DFT results

Formula  Symmetry  System  Theory  Longest distance from S to its first shell of neighbours [Å]  Strain normal to the (001) plane [%]
Cd₆SSeTe₈Zn₄  P1  (001)-plane biaxial strain: -0.5%  r2SCAN meta-GGA  2.595  0.538